Calculated properties

With r²SCAN, we obtain for ordered CoPSe0.25S0.75 [R3] (remark: without LO-TO splitting) an ω_max(Γ) of 470 cm⁻¹.

With r²SCAN, we obtain for Al2BAs3 [P3m1] (at 3 GPa) (remark: without LO-TO splitting) an ω_max(Γ) of 652 cm⁻¹.

Calculations on MgV2Br6 [C2/m] (on the lattice of MgV2Cl6) with r2SCAN+D3(BJ) (remark: without LO-TO splitting) yield an ω_max(Γ) of 323 cm⁻¹.

With PBEsol, we obtain for Ga2AlInAs3Sb [Cm] (+2% biaxial strain in the (100) plane, other dimensions held) (remark: without LO-TO splitting) an ω_max(Γ) of 328 cm⁻¹.

Calculations on As1 N1 Y2 [P4/mmm] (at 2.5 GPa) with LDA (remark: without LO-TO splitting) yield an ω_max(Γ) of 312 cm⁻¹.

With PBEsol, we obtain for intermetallic LaCu2Zn2 [I4/mmm] (+3% biaxial strain in the (110) plane) (remark: without LO-TO splitting) an ω_max(Γ) of 187 cm⁻¹.

With PET-OMat-S+D3(BJ) (machine-learned potential), we obtain for AuAlS2 [P2/c] (remark: without LO-TO splitting) an ω_max(Γ) of 443 cm⁻¹.

With r2SCAN+rVV10, we obtain for S2 Se3 Sn3 W1 [P3m1] (remark: without LO-TO splitting) an ω_max(Γ) of 364 cm⁻¹.